Simulation summary

formula  system  theory  remark  Hf 4f7/2 BE shift from the substrate signal [eV]
amorphous HfO2 with 6.7 F atoms/nm²  surface Hf atom (bonded to 3 O and 4 F, and to N of the adsorbate; 2.6 Å below the adsorbate-free surface's top heavy atom) beside intact adsorbed SiMe2(NMe2)2, surface coverage 0.84 nm⁻²  PBEsol ΔSCF on r2SCAN+rVV10 geometries  its lab check passed, but had no case like this; one small patch, and a learned potential made the glass; the surface is metastable, as it has a lower form; less sure for a transition metal in a compound  0.76